Within HSE06 hybrid DFT, Zn on the In site complexed with Zn on the In site in c-In2O3 (charge -1, spin 1/2, on the In site with 6 O at a mean 2.18 Å and the In site with 6 O at a mean 2.19 Å, about C1 symmetry, nucleus: In with 6 O at 2.13 to 2.25 Å, 2.25 Å from the atom with the most spin) (remark: this charge is never the stable one; the isotropic part lacks core polarization) is found to have a ¹¹⁵In hyperfine A-tensor eigenvalue with the smallest absolute value of -89.8 MHz, an A(¹¹⁵In) principal value (second largest in magnitude) of -91.2 MHz and a largest-magnitude principal value of the ¹¹⁵In hyperfine tensor of -93.2 MHz.
Within HSE06 hybrid DFT, Co on the Ga site in GaInO4Zn (P2/m) (Ga and Zn ordered in rows, charge -1, spin 3/2, about Cs symmetry, nucleus: In with 6 O at 2.15 to 2.22 Å, 3.6 Å from the atom with the most spin, mean of 2 alike) (remark: rough, as it's sensitive to the k-mesh; the isotropic part lacks core polarization) is found to have a ¹¹⁵In hyperfine A-tensor eigenvalue with the smallest absolute value of 4.15 MHz, an A(¹¹⁵In) principal value (second largest in magnitude) of 4.49 MHz and a largest-magnitude principal value of the ¹¹⁵In hyperfine tensor of 5.71 MHz.
Within HSE06 hybrid DFT, In on the Hf site complexed with Sc on the Hf site in monoclinic HfO2 (charge -1, spin 1/2, about C1 symmetry, nucleus: In with 7 O at 2.10 to 2.40 Å, part of the defect, 2.4 Å from the atom with the most spin) (remark: a lower, rearranged state exists; the isotropic part lacks core polarization) is found to have a ¹¹⁵In hyperfine A-tensor eigenvalue with the smallest absolute value of -138 MHz, an A(¹¹⁵In) principal value (second largest in magnitude) of -150 MHz and a largest-magnitude principal value of the ¹¹⁵In hyperfine tensor of -152 MHz.
Within HSE06 hybrid DFT, In on the Sn site complexed with In on the Sn site in rutile O2Sn (P42/mnm) (charge 0, spin 1, about Cs symmetry, nucleus: In with 6 O at 2.07 to 2.23 Å, part of the defect, 2.23 Å from the atom with the most spin) (remark: the isotropic part lacks core polarization) is found to have a ¹¹⁵In hyperfine A-tensor eigenvalue with the smallest absolute value of -30.1 MHz, an A(¹¹⁵In) principal value (second largest in magnitude) of -30.3 MHz and a largest-magnitude principal value of the ¹¹⁵In hyperfine tensor of -32.4 MHz.